formula & case & theory & remark & result \\
\hline
gas-phase ligand exchange Ir(acac)(cod) + AlI3 → Ir(cod)I + Al(acac)I2 & acac: acetylacetonate, cod: 1,5-cyclooctadiene & transition-state theory with Eckart tunneling on r²SCAN-D4//ωB97X-D3(BJ) & not checked against measurements; overstated, as the saddle lies below the reactants; the pair may be trapped as a complex & log10(k_∞/cm³ molecule⁻¹ s⁻¹) at 100 °C -9.9; log10(k_∞/cm³ molecule⁻¹ s⁻¹) at 200 °C -10.8; log10(k_∞/cm³ molecule⁻¹ s⁻¹) at 300 °C -11.8; log10(k_∞/cm³ molecule⁻¹ s⁻¹) at 400 °C -12.6 \\
protolytic elimination of HF from IrF6 + CH3SH to form Ir(CH3S)F5 in the gas phase & - & transition-state theory with Eckart tunneling on r²SCAN-D4//ωB97X-D3(BJ) & the same calculation in ωB97M-V missed its lab check on rates; one step's saddle wasn't found in DFT; needs a change of spin, so may be far slower; strong spin-orbit coupling is left out & log₁₀ of the high-pressure limiting rate coefficient in cm³ molecule⁻¹ s⁻¹ for the quartet channel at 100 °C -20.4; log₁₀ of the high-pressure limiting rate coefficient in cm³ molecule⁻¹ s⁻¹ for the quartet channel at 200 °C -18.7; log₁₀ of the high-pressure limiting rate coefficient in cm³ molecule⁻¹ s⁻¹ for the quartet channel at 300 °C -17.6; log₁₀ of the high-pressure limiting rate coefficient in cm³ molecule⁻¹ s⁻¹ for the quartet channel at 400 °C -16.8 \\
protolytic elimination of CH3OH from SiF(OCH3)3 + HF to form SiF2(OCH3)2 in the gas phase & - & transition-state theory with Eckart tunneling on PW6B95-D3(BJ)//ωB97X-D3(BJ) & the same calculation in ωB97M-V missed its lab check on rates & log10(k_∞/cm³ molecule⁻¹ s⁻¹) at 100 °C -20.8; log10(k_∞/cm³ molecule⁻¹ s⁻¹) at 200 °C -19.2; log10(k_∞/cm³ molecule⁻¹ s⁻¹) at 300 °C -18.2; log10(k_∞/cm³ molecule⁻¹ s⁻¹) at 400 °C -17.4 \\
the gas-phase oxidative addition Rh(Me-amd)(CO) + CH3CH2I → Rh(Me-amd)(C2H5)I(CO) & Me-amd: N,N'-dimethylacetamidinate & transition-state theory with Eckart tunneling on PW6B95-D3(BJ)//ωB97X-D3(BJ) & the same calculation in ωB97M-V missed its lab check on rates; overstated, as the saddle lies below the reactants; may be far slower at low pressure; backside and radical paths weren't searched & log10(k_∞/cm³ molecule⁻¹ s⁻¹) at 100 °C -10.5; log10(k_∞/cm³ molecule⁻¹ s⁻¹) at 200 °C -11.7; log10(k_∞/cm³ molecule⁻¹ s⁻¹) at 300 °C -12.4; log10(k_∞/cm³ molecule⁻¹ s⁻¹) at 400 °C -12.9 \\
the gas-phase ligand exchange MoO2(acac)2 + Al(CH3)3 → MoO2(acac)(CH3) + Al(acac)(CH3)2 & acac: acetylacetonate & transition-state theory with Eckart tunneling on PBE0-D3(BJ)//ωB97X-D3(BJ) & not checked against measurements; overstated, as the saddle lies below the reactants & log10(k_∞/cm³ molecule⁻¹ s⁻¹) at 100 °C -14.8; log10(k_∞/cm³ molecule⁻¹ s⁻¹) at 200 °C -15.1; log10(k_∞/cm³ molecule⁻¹ s⁻¹) at 300 °C -15.2; log10(k_∞/cm³ molecule⁻¹ s⁻¹) at 400 °C -15.3 \\
gas-phase protolysis TaH3Cp2 + CH3OH → TaH2(CH3O)Cp2 + H2 & - & transition-state theory with Eckart tunneling on PBE0-D3(BJ)//ωB97X-D3(BJ) & the same calculation in ωB97M-V missed its lab check on rates & log10(k_∞/cm³ molecule⁻¹ s⁻¹) at 100 °C -32.4; log10(k_∞/cm³ molecule⁻¹ s⁻¹) at 200 °C -28.6; log10(k_∞/cm³ molecule⁻¹ s⁻¹) at 300 °C -26.0; log10(k_∞/cm³ molecule⁻¹ s⁻¹) at 400 °C -24.2 \\
vapor-phase conversion of TiHCl3 and SiH4 into TiH2Cl2 and SiH3Cl by exchange of ligands & - & transition-state theory with Eckart tunneling on r²SCAN-D4//ωB97X-D3(BJ) & not checked against measurements & log10(k_∞/cm³ molecule⁻¹ s⁻¹) at 100 °C -27.1; log10(k_∞/cm³ molecule⁻¹ s⁻¹) at 200 °C -24.2; log10(k_∞/cm³ molecule⁻¹ s⁻¹) at 300 °C -22.3; log10(k_∞/cm³ molecule⁻¹ s⁻¹) at 400 °C -21.0 \\
vapor-phase conversion of HfF4 and SnCl4 into HfClF3 and SnCl3F by exchange of ligands & - & transition-state theory with Eckart tunneling on PBE0-D3(BJ)//ωB97X-D3(BJ) & not checked against measurements; overstated, as the saddle lies below the reactants & log10(k_∞/cm³ molecule⁻¹ s⁻¹) at 100 °C -16.0; log10(k_∞/cm³ molecule⁻¹ s⁻¹) at 200 °C -14.5; log10(k_∞/cm³ molecule⁻¹ s⁻¹) at 300 °C -14.1; log10(k_∞/cm³ molecule⁻¹ s⁻¹) at 400 °C -14.1 \\
gas-phase protolysis Ti(N(CH3)2)3Cp + CH3OH → Ti(N(CH3)2)3(CH3O) + CpH & - & transition-state theory with Eckart tunneling on r²SCAN-D4//ωB97X-D3(BJ) & the same calculation in ωB97M-V missed its lab check on rates; part of the path wasn't followed, so the barrier may be higher & log10(k_∞/cm³ molecule⁻¹ s⁻¹) at 100 °C -20.6; log10(k_∞/cm³ molecule⁻¹ s⁻¹) at 200 °C -19.4; log10(k_∞/cm³ molecule⁻¹ s⁻¹) at 300 °C -18.6; log10(k_∞/cm³ molecule⁻¹ s⁻¹) at 400 °C -18.1 \\
gas-phase abstraction Ti(N(CH3)2)2Cl2 + H → Ti(N(CH3)2)2Cl + HCl & - & transition-state theory with Eckart tunneling on r²SCAN-D4//ωB97X-D3(BJ) & not checked against measurements; a lower saddle may exist & log10(k_∞/cm³ molecule⁻¹ s⁻¹) at 100 °C -14.5; log10(k_∞/cm³ molecule⁻¹ s⁻¹) at 200 °C -13.6; log10(k_∞/cm³ molecule⁻¹ s⁻¹) at 300 °C -13.0; log10(k_∞/cm³ molecule⁻¹ s⁻¹) at 400 °C -12.6 \\
gas-phase ligand exchange Rh(acac)(cod) + AlCl3 → Rh(cod)Cl + Al(acac)Cl2 & acac: acetylacetonate, cod: 1,5-cyclooctadiene & transition-state theory with Eckart tunneling on r²SCAN-D4//ωB97X-D3(BJ) & not checked against measurements; a lower saddle may exist; a far lower saddle may exist; overstated, as the saddle lies below the reactants & log10(k_∞/cm³ molecule⁻¹ s⁻¹) at 100 °C -11.3; log10(k_∞/cm³ molecule⁻¹ s⁻¹) at 200 °C -12.2; log10(k_∞/cm³ molecule⁻¹ s⁻¹) at 300 °C -12.8; log10(k_∞/cm³ molecule⁻¹ s⁻¹) at 400 °C -13.2 \\
protolytic elimination of CH3OH from HfH(CH3O)3 + H2 to form HfH2(CH3O)2 in the gas phase & - & transition-state theory with Eckart tunneling on PW6B95-D3(BJ)//ωB97X-D3(BJ) & the same calculation in ωB97M-V missed its lab check on rates & log10(k_∞/cm³ molecule⁻¹ s⁻¹) at 100 °C -31.8; log10(k_∞/cm³ molecule⁻¹ s⁻¹) at 200 °C -27.3; log10(k_∞/cm³ molecule⁻¹ s⁻¹) at 300 °C -24.5; log10(k_∞/cm³ molecule⁻¹ s⁻¹) at 400 °C -22.6 \\